Simulation summary

[HSE06] MnCo2Al4 (space group R-3m): average DOS within approximately ±0.2 eV of the Fermi level = 0.273 states/eV per atom, spin polarisation near the Fermi level = -35.25 %, largest on-site spin moment = 3.643 μB